First-principles data

Task: estimate the DFT-HSE06 result for Li3Cu3Ta2S8 [I222].
Answer: calculated energy gap 3.16 eV

Q: What does DFT-HSE06 give for NbVO5 [Pnma]?
A: The calculated energy gap is 3.27 eV.